With r²SCAN+rVV10, we obtain for acetylacetone (enol) adsorbed on bare monoclinic ZrO2(-111) (coverage 0.75 per nm², intact) (remark: at best metastable, as a reacted form is lower in r2SCAN+rVV10) an adsorption energy (negative if bound) of -1.70 eV.
Calculations on HNMe2 adsorbed on β-Si3N4(0001) with 6.0 F and 6.0 NH per nm² (coverage 0.67 per nm², intact) with r²SCAN+rVV10 (remark: not checked against measurements) yield an adsorption energy (negative if bound) of -0.54 eV.
With RPBE-D3//r²SCAN+rVV10, we obtain for O3 on the clean rutile TiO2(110) surface (coverage 0.87 per nm², intact) (remark: the gap nearly closes, so it's sensitive to the cell and method; depends on the slab's thickness) an adsorption energy (negative if bound) of -0.40 eV.
With ωB97M-V//r²SCAN+rVV10, we obtain for AsH3 adsorbed on bare α-quartz SiO2(0001), closed by siloxane bridges (coverage 0.70 per nm², intact) (remark: not checked against measurements) an adsorption energy (negative if bound) of -0.19 eV.